Computed values

We ran DFT (PBEsol) on CrRu3 in Pm-3m (+2.4% uniaxial strain along [001]) and found that its cell volume per atom is 13 Å³ per atom. We ran WC on tetragonal GeSc₂Te₄ in No. 82 and found that its computed minimum vertical band gap is 1.016 eV.